{"compound": "Co2Cu2Al", "space_group": "Imm2, no. 44", "system": "(110) surface plane, film thickness 4.1 Å", "method": "PBEsol", "DOS within ~0.2 eV of EF [states/eV per atom]": 0.774, "spin polarization near EF [%]": -46.15, "largest atomic spin magnetic moment [μ_B]": 1.622}
{"compound": "face-centered cubic aluminum", "system": "(001) surface plane, film thickness 4.0 Å", "method": "PBEsol", "DOS within ~0.2 eV of EF [states/eV per atom]": 0.535}
{"compound": "ScTe2Sb3Se", "space_group": "R3m, no. 160", "method": "PBEsol", "remark": "doubtful", "DOS within ~0.2 eV of EF [states/eV per atom]": 0.188}
{"compound": "AgAs2", "space_group": "Pnnm, no. 58", "system": "(001) surface plane, film thickness 11.3 Å", "method": "PBE", "DOS within ~0.2 eV of EF [states/eV per atom]": 0.332}
{"compound": "Mg5In", "space_group": "P-62m", "system": "(10-10) surface, 19.2 Å film", "method": "revPBE", "DOS within ~0.2 eV of EF [states/eV per atom]": 0.413}
{"compound": "LaYC2I2", "space_group": "Cm, no. 8", "system": "two-dimensional crystal, 1L", "method": "WC", "DOS within ~0.2 eV of EF [states/eV per atom]": 0.288}
{"compound": "PdPt5Ge3", "space_group": "Amm2, no. 38", "system": "(010) surface plane, film thickness 5.9 Å", "method": "LDA", "DOS within ~0.2 eV of EF [states/eV per atom]": 0.412}
{"compound": "Pb3SiC2", "space_group": "P3m1, no. 156", "method": "rev-vdW-DF2", "DOS within ~0.2 eV of EF [states/eV per atom]": 0.310}